monoclinic AuLa2Pt3Si4 (space group No. 5), neutral vacant La site (next to 2 Au, 8 Pt and 8 Si), 30-atom cell, from the pure elements | AM05 (remark: doubtful: it includes the strain energy of another functional's geometry) | ΔEf: 5.15 eV
Li2TaNbO6 (space group R3), neutral F interstitial, 40-atom cell, from the pure elements | DFT-PBE | ΔEf: 0.98 eV
cubic CsF6GeRb (space group No. 216), neutral Cs on the Rb site, 36-atom cell, from the pure elements | DFT-PBE | ΔEf: -0.09 eV
calcite-type GaBO3 (space group R-3c), neutral Ga-on-B antisite, 40-atom cell, from the pure elements | PW91 (remark: doubtful: it includes the strain energy of another functional's geometry) | ΔEf: 3.37 eV